Calculated properties

At the rev-vdW-DF2 level, subsurface fluorine occupying an interstitial position in Mo(100) (fluorine overlayer of 10.1 atoms/nm² (8 per cell), most loosely bound atom at its most stable interstitial site 2.15–4.3 Å deep, others left adsorbed) (remark: this method missed its lab check on pure metals) shows an E_rel with respect to F_ads of 5.53 eV.